ordered Hg0.5Cd0.5Se, film with its surfaces parallel to the (11-20) planes, thickness ~9 Å, S replacing the outermost Se atoms by PBE (remark: doubtful) → distance from a substituted site to the nearest host atom in the film 2.435 Å